DFT results

Within r²SCAN, Ti8SiC3 (R-3m) is found to have a volume of 14.8 Å³ per atom.